Calculated properties

Pt2CuAl (P4/mmm), uniaxial strain ε = +1.5% along [110] by DFT (LDA) => average DOS within approximately ±0.2 eV of the Fermi level 0.178 states/eV per atom, Fermi-surface average of vF 6.282 10⁵ m/s, strain energy per atom 2.115 meV atom⁻¹, uniaxial stress (tension positive) 3.585 GPa
BiRuO3 (R3m) by LDA+U => average DOS within approximately ±0.2 eV of the Fermi level 0.684 states/eV per atom, largest local spin magnetic moment μ_spin 0.014 μ_B
Hf3ZrC3O (Pmmm) by DFT (LDA) => average DOS within approximately ±0.2 eV of the Fermi level 0.200 states/eV per atom
Li3Al2Bi2 (C2/m), +2% (010) biaxial strain by DFT-PBE => average DOS within approximately ±0.2 eV of the Fermi level 0.237 states/eV per atom
CoNiAl2 (Fm-3m) by DFT-PBE => average DOS within approximately ±0.2 eV of the Fermi level 0.563 states/eV per atom, Fermi-surface average of vF 4.194 10⁵ m/s, spin polarization around the Fermi energy -20.29 %, G_VRH 77.35 GPa, VRH Young's modulus 200.2 GPa, elastic constant C11 210.3 GPa
HfNbC2 (P-6m2) by PW91 => average DOS within approximately ±0.2 eV of the Fermi level 0.695 states/eV per atom, Fermi-surface average of vF 2.995 10⁵ m/s
In2BSb3 (I-4m2) by DFT-r2SCAN => average DOS within approximately ±0.2 eV of the Fermi level 0.097 states/eV per atom
ZrTaSi2 (Pmmm) by WC => average DOS within approximately ±0.2 eV of the Fermi level 0.531 states/eV per atom, Fermi-surface average of vF 5.663 10⁵ m/s
Bi2RuFeO6 (R3) by DFT-r2SCAN => average DOS within approximately ±0.2 eV of the Fermi level 0.596 states/eV per atom, spin polarization around the Fermi energy 2.05 %, largest local spin magnetic moment μ_spin 3.925 μ_B
ScMo2Cr (P2/m) by DFT-PBE => average DOS within approximately ±0.2 eV of the Fermi level 1.065 states/eV per atom, Fermi-surface average of vF 3.507 10⁵ m/s
LuNi5 (P6/mmm), uniaxial strain ε = +2% along [1-100] by DFT-PBEsol => average DOS within approximately ±0.2 eV of the Fermi level 1.171 states/eV per atom, spin polarization around the Fermi energy -18.53 %, largest local spin magnetic moment μ_spin 0.302 μ_B
La2RuAlO6 (P4/mmm) by r²SCAN+rVV10 => average DOS within approximately ±0.2 eV of the Fermi level 0.165 states/eV per atom, spin polarization around the Fermi energy -86.79 %